DFT results

Crystal & Symmetry & System & Theory & Remark & EA [eV] \\
\hline
Cs$_{2}$InCrI$_{6}$(110) & Fm$\bar{3}$m & 12.5 Å film & DFT-PBEsol & not the ground state & 4.93 \\